First-principles data

Q: What does ωB97X-D3(BJ) give for the reactant complex of the gas-phase reaction Hf(CH3O)3Cp + B(OH)(OSiH3)2 → Hf(OB(OSiH3)2)(CH3O)3 + CpH (singlet; second reactant: a molecular model of boron's hydroxyl; surface modeled: silica)?
A: The entropy at 298 K and 1 bar relative to the separated reactants is -223.4 J/(mol K), the O-B distance (additional bond between the two reactants) is 1.52 Å, the O-B Mayer bond order (additional bond between the two reactants) is 0.73 and the total Hirshfeld charge on the first reactant's atoms is 0.24 e.

Q: What does DFT-r2SCAN give for C on Si's site next to a vacancy of Si in 4H-SiC (P63mc) (4H polytype, charge -1, Cs symmetry) (remark: the ground state's spin is unsure)?
A: The bond length C-C (the shortest at the defect) is 1.575 Å and the net spin moment is 3 μB.

Q: What does ωB97M-V/C-PCM//B3LYP-D4 with no outer waters give for the aqueous equilibrium [CrO2F2(OH)]⁻ + HF ⇌ [CrO2F3]⁻ + H2O (remark: not checked against measurements, and ωB97M-V/SMD's mean absolute error on binding constants is 8.1 log units)?
A: The log10 of the equilibrium constant at 25 °C is 5.2.

Q: What does r2SCAN+rVV10//rev-vdW-DF2 give for ZrBr4 in the solid state (molecular crystal, space group Pa-3, 8 formula units per primitive cell, hypothetical packing copied from the Ti analogue) (remark: the same calculation in rev-vdW-DF2 missed its lab check on differences between like compounds; melting and decomposition are ignored; may be wrong, to judge by measurements; the real compound may be bridged, and far less volatile)?
A: The log10 of the vapor pressure in Pa (-50 °C) is -0.1, the log10 of the vapor pressure in Pa (0 °C) is 2.4, the log10 of the vapor pressure in Pa (25 °C) is 3.3, the log10 of the vapor pressure in Pa (50 °C) is 4.1 and the sublimation temperature at a vapor pressure of 1 Torr is 267 K.

Q: What does RPBE//r2SCAN+rVV10 give for the reaction Al(CH3)* + F* + Al(CH3)3(g) → Al(CH3)2* + AlF(CH3)2(g) at a top Al atom (originally bonded to 5 F) on α-AlF3(11-20) surface (1.39 nm² surface cell) (remark: not checked against measurements; a state may be metastable)?
A: The reaction energy of the ligand's uptake is 1.13 eV.

Task: estimate the LAK on r2SCAN geometries result for an H atom (neighbours In at 2.04 Å (which has 5 O), In at 2.05 Å (5 O); nearest O at 2.49 and 2.53 Å) at an O vacancy holding one H (charge +1; as H on metal; the missing O was bonded to 2 In, 1 Ga and 1 Zn; nearest metals In at 1.8 Å, Zn at 2.2 Å, Ga at 2.2 Å, In at 2.5 Å and Zn at 3.4 Å) in amorphous 1:3:6 indium-gallium-zinc oxide (remark: such values missed their lab check, which had only other elements; a learned potential made the glass; includes a lasting rearrangement of the glass; the sign means little, as η is near 1).
Answer: quadrupole coupling C_Q of ²H 0.027 MHz and field-gradient asymmetry η 0.89

Q: What does RPBE//r2SCAN+rVV10 give for the etch step (*O)3HfF + HCl(g) → (*O)2HfClF···*OH (HCl adding across the Hf-O back bond; Hf in place of the reacting Si atom) on α-cristobalite SiO2 cut along the (101) plane and hydroxylated to 4.9 Q³ Si–OH groups per nm² (1.63 nm² surface cell) (remark: r2SCAN+rVV10 missed its lab check on barriers; a lower adsorbed state, with the proton already passed, may exist)?
A: The activation barrier (from the adsorbed state) is 0.27 eV.

Task: estimate the r2SCAN+rVV10 result for rutile TiO2 with 2 Y for Ti and 1 O vacancy in 8 formula units (lowest arrangement found, (001) film at +2% biaxial strain, space group Imm2, the ideal rutile cell's axes a ≤ b) (remark: not checked against measurements; undoped rutile TiO2 comes out much too soft; includes local shifts around the defects).
Answer: mean polar displacement of Ti along a 0.081 Å, mean polar displacement of Ti along b 0.081 Å, mean polar displacement of Ti along c 0.000 Å and ionic polarization from formal charges 8.5 μC/cm²